According to r2SCAN, CsCl-type GdAl in Pm-3m has a calculated electronic band gap of 0.0 eV.